DFT results

[RPBE] Pd2 cluster adsorbed on clean ZrN(100), lowest-energy geometry found, no chemical reaction with the support (remark: the same calculation in r2SCAN+rVV10 missed its lab check; this method wrongly makes the bulk metal magnetic): excess energy per atom relative to the bulk metal = 0.50 eV
[r2SCAN+rVV10] Co3 adsorbed on clean wurtzite ZnO(10-10), lowest-energy geometry found, no chemical reaction with the support (remark: this method missed its lab check; rests on an intact structure that is metastable against reacting with the surface; the reference is hcp Co, though this method puts fcc lower): excess energy per atom relative to the bulk metal = 1.83 eV